Calculated properties

When initially bare Al(111), after adsorbing 4.8 Br per nm² (0.83 nm² cell) is calculated with r²SCAN+rVV10 (remark: a rebuilt layer, which a real surface needn't reach; this method missed its lab check on level shifts), the work function (WF) is 5.09 eV and the shift in work function (ΔΦ) caused by the surface modification is 0.90 eV.
We ran rev-vdW-DF2 on a layer of F adatoms on C54-TiSi2(131) with Si/Ti termination (lattice constants a < b < c) (1.11 nm² surface supercell) (remark: the surface itself rearranges; at best metastable in rev-vdW-DF2; may be far too high, as forms that rebuild the surface were set aside) and found that its work function at an adsorbate density of 18.1 nm⁻² is 6.55 eV and its adsorbate Bader charge, averaged over the adlayer, at 18.1 adsorbates/nm² is -0.79 e.